{"formula": "amorphous Si3N4 with 4.3 NH2 and 4.3 NH per nm²", "case": "MoCl5 adsorbed on a full inhibitor layer of dichlorodimethylsilane (bound by SiMe2Cl2 + H* → SiC2H6Cl* + HCl; 2.6 per nm²), 1.16 nm² cell", "xc": "optB88-vdW//r2SCAN+rVV10", "remark": "not checked against measurements; its electronic state is in doubt; one patch of a glass that a learned potential made; the slab has a lower form", "ΔE_ads for the molecularly adsorbed state (negative = stable) [eV]": -0.78}
{"formula": "clean (110) surface of tungsten", "case": "WOCl4 adsorbed, 1.13 nm² surface unit cell", "xc": "r2SCAN+rVV10", "remark": "the adsorbed molecule has a nearly broken bond", "ΔE_ads for the molecularly adsorbed state (negative = stable) [eV]": -5.27}
{"formula": "methylated amorphous SiO2 (a model of SiOCH), with 2.8 Si-CH3 and 1.4 OH per nm²", "case": "imidazole adsorbed, 1.45 nm² cell", "xc": "ωB97M-V//r2SCAN+rVV10", "remark": "not checked against measurements; one patch of a glass that a learned potential made; the slab may have a lower form", "ΔE_ads for the molecularly adsorbed state (negative = stable) [eV]": -1.06}
{"formula": "amorphous HfO2 with 6.7 OH per 100 Å² of surface", "case": "tetrakis(dimethylamido)hafnium adsorbed on a full inhibitor layer of acetylacetone (enol) (bound by Hacac + OH* → C5H7O2* + H2O; 3.3 per nm²), less one molecule per cell,, 1.19 nm² surface unit cell", "xc": "rev-vdW-DF2//r2SCAN+rVV10", "remark": "not checked against measurements; one patch of a glass that a learned potential made", "ΔE_ads for the molecularly adsorbed state (negative = stable) [eV]": -0.62}
{"formula": "clean (0001) surface of ruthenium", "case": "tricarbonyl(trimethylenemethane)ruthenium adsorbed on a full inhibitor layer of methanesulfonic acid (bound by MeSO3H → CH3SO3* + ½ H2; 5.7 per nm²), less one molecule per cell,, 1.57 nm² surface unit cell", "xc": "rev-vdW-DF2//r2SCAN+rVV10", "remark": "not checked against measurements", "ΔE_ads for the molecularly adsorbed state (negative = stable) [eV]": -0.55}
{"formula": "amorphous Al2O3 with 7.2 OH per 100 Å² of surface", "case": "tetrakis(dimethylamido)molybdenum adsorbed on a full inhibitor layer of (dimethylamino)trimethylsilane (bound by SiMe3(NMe2) + H* → SiC3H9* + C2H7N; 2.7 per nm²), less one molecule per cell,, 1.11 nm² surface unit cell", "xc": "HSE06-D3(BJ)//r2SCAN+rVV10", "remark": "not checked against measurements; one patch of a glass that a learned potential made; the slab has a lower form", "ΔE_ads for the molecularly adsorbed state (negative = stable) [eV]": -1.01}
{"formula": "clean (110) surface of molybdenum", "case": "MoO2Cl2 adsorbed on a full inhibitor layer of butylphosphonic acid (bound by BuPO3H2 → PC4H10O3* + ½ H2; 5.9 per nm²), 1.54 nm² surface unit cell", "xc": "r2SCAN+rVV10", "remark": "not checked against measurements; the adsorbed precursor is ionized, so this holds only at about one per cell", "ΔE_ads for the molecularly adsorbed state (negative = stable) [eV]": -0.76}
{"formula": "Cu2O(100) with 5.6 bridging OH per nm² (a model of copper's native oxide)", "case": "tricarbonyl(1,3-cyclohexadiene)ruthenium adsorbed, 1.43 nm² cell", "xc": "r2SCAN+rVV10", "remark": "not checked against measurements", "ΔE_ads for the molecularly adsorbed state (negative = stable) [eV]": -0.78}
{"formula": "bare Pt(111)", "case": "H2 adsorbed, 1.07 nm² cell", "xc": "RPBE//r2SCAN+rVV10", "remark": "not checked against measurements; its electronic state is in doubt", "ΔE_ads for the molecularly adsorbed state (negative = stable) [eV]": 0.07}
{"formula": "clean (111) surface of copper", "case": "MoO2Cl2 adsorbed on a full inhibitor layer of butylphosphonic acid (bound by BuPO3H2 → PC4H10O3* + ½ H2; 5.4 per nm²), 1.48 nm² surface unit cell", "xc": "optB88-vdW//r2SCAN+rVV10", "remark": "not checked against measurements", "ΔE_ads for the molecularly adsorbed state (negative = stable) [eV]": -0.42}
{"formula": "clean TiN(100)", "case": "MoCl5 adsorbed on a full inhibitor layer of HCOOH (bound by HCOOH → CHO2* + ½ H2; 5.6 per nm²), 1.78 nm² surface unit cell", "xc": "optB88-vdW//r2SCAN+rVV10", "remark": "not checked against measurements; the adsorbed precursor is ionized, so this holds only at about one per cell", "ΔE_ads for the molecularly adsorbed state (negative = stable) [eV]": -1.35}
{"formula": "bare C54-TiSi2(001)", "case": "tricarbonyl(cycloheptatriene)molybdenum adsorbed, 1.57 nm² cell", "xc": "optB88-vdW//r2SCAN+rVV10", "remark": "not checked against measurements; a lower, reacted state exists; includes a rearrangement of the surface; the adsorbed molecule has a nearly broken bond; the slab has a lower form", "ΔE_ads for the molecularly adsorbed state (negative = stable) [eV]": -2.99}